1. hydrogenated amorphous carbon with 36 atomic percent hydrogen (simulated as C<sub>96</sub>H<sub>54</sub>), reaction C-C + HBr → C-Br + H-C of one molecule with one C-C bond, at one 1.58 Å bond picked for a low transition state, with the attacked C bonded to 4 C, and the leaving C to 1 H and 2 C at angles of 110° and 125° to the bond, in the product: r2SCAN+rVV10 (remark: the glass is a bond-switching model) net atomic charge on the attacked C (Bader) 0.00 e, Bader charge of the leaving carbon 0.11 e, Bader charge of the molecule-derived Br -0.23 e, Bader charge on the transferred H atom 0.01 e